A surface O atom (bonded to H and Si, and to In of the adsorbate; level with the adsorbate-free surface's top heavy atom) beside the adsorbed product of the step O-InMe2* + O3 → O-InMe(OOOMe)* (earlier: InMe3 binds at O-H and loses Me as CH4) on low-cristobalite SiO₂ (101) facet terminated by single silanols at 4.9/nm² (coverage 0.61 × 10¹⁴ cm⁻²) was studied in PBEsol ΔSCF on r²SCAN+rVV10 geometries (remark: its lab check passed, but had no case like this; the product may have lower forms), where its core-level O 1s binding energy (from the vacuum level of the adsorbate-free surface, calibrated to one measured line) equals 539.30 eV and its core-level O 1s binding-energy shift (relative to the substrate's own line) equals 1.36 eV.
Within r²SCAN ΔSCF on r²SCAN+rVV10 geometries, a surface O atom (bonded to Ga, and to Al of the adsorbate; 0.4 Å below the adsorbate-free surface's top heavy atom) beside the adsorbed product of the step AlMe2* → AlMe* + Me* (earlier: AlMe3 monomer dissociates at its bond to Me) on clean amorphous InGaZnO₄ (coverage 0.86 × 10¹⁴ cm⁻²) (remark: its lab check passed, but had no case like this; one small patch, and a learned potential made the glass; the product may have lower forms) is found to have a core-level O 1s binding energy (from the vacuum level of the adsorbate-free surface, calibrated to one measured line) of 536.07 eV, a core-level O 1s binding-energy shift (relative to the substrate's own line) of 0.03 eV, an initial-state part of the O 1s shift (relative to the substrate's own line) of -0.74 eV and a final-state (screening) part of the O 1s shift (relative to the substrate's own line) of 0.77 eV.
Within PBEsol ΔSCF on r²SCAN+rVV10 geometries, a surface O atom (bonded to Hf, and to Si of the adsorbate; accepting an H bond from O; level with the adsorbate-free surface's top heavy atom) beside the adsorbed product of the step O-H* + Si(nPr)Cl3 → O-Si(nPr)Cl2* + HCl on hydroxylated monoclinic HfO2(-111), with 2.3 terminal OH and 2.3 bridging OH per nm² (coverage 0.76 per nm²) (remark: its lab check passed, but had no case like this; the product may have lower forms) is found to have a core-level O 1s binding energy (from the vacuum level of the adsorbate-free surface, calibrated to one measured line) of 535.38 eV and a core-level O 1s binding-energy shift (relative to the substrate's own line) of 0.03 eV.
An O atom (bonded to 2 Hf at 1.98 to 2.19 Å and 1 Ta at 2.09 Å; 3.0 Å from the defect's centre; 2.0 Å into the monoclinic HfO2(001) from the electrode's outer plane) at O on N's site (in the electrode's outer plane) in a stack of (001)-oriented monoclinic HfO₂ between (001)-oriented TaN electrodes was studied in PBEsol ΔSCF on r²SCAN geometries (remark: atoms' shifts narrowly missed their lab check; one small model of the interface; the stack has a lower, rebuilt form; the oxide's binding energies are probably too high), where its core-level O 1s binding energy (from the Fermi level, calibrated to one measured line) equals 531.50 eV.